Computed values

When a Pt_Ni center in NiGe (nickel germanide) [P4/nmm, tetragonal] (1 in 16) is calculated with r2SCAN, the substitution energy is -0.25 eV.

When a Ca_Sr center in BaSrPtZn [R3m, rhombohedral] (1 in 7) is calculated with HSE06, the substitution energy is 0.04 eV.

When a Sc_Zr center in ZrTiPd2Cu2In2 [P-4m2, tetragonal] (1 in 4) is calculated with HSE06, the substitution energy is -0.28 eV.

When Nb substituting for Hf in HfTiTe4 [Imma] (1 in 4) is calculated with PET-OMat-S (machine-learned potential), the substitution energy is 1.40 eV.

We ran r2SCAN on an As_Ge center (next to 2 Ge and 6 Sc) in ScGe2 (scandium digermanide) [Cmcm, orthorhombic] (1 in 36) and found that its substitution energy is -0.63 eV.

We ran HSE06 on a Sr_La center in La2Ni2GeAs [P-6m2, hexagonal] (1 in 8) (remark: doubtful: it includes the strain energy of another functional's geometry) and found that its substitution energy is 1.24 eV.

We ran PET-OMat-S (machine-learned potential) on a Mo_W center (site 2 of 2) in WIrRh2 [Amm2, orthorhombic] (1 in 8) and found that its substitution energy is 0.10 eV.

When Zn substituting for In in InCuHfSe3 [Cmcm] (1 in 6) is calculated with r2SCAN+rVV10 (remark: doubtful: it includes the strain energy of another functional's geometry), the substitution energy is 1.31 eV.